Task: estimate the PBEsol result for SnMgPb2Te4 (R3m) (+2% biaxial strain in (11-20), no Poisson relaxation).
Answer: lowest ω_opt(Γ) (< 0 if imaginary) 32.72 1/cm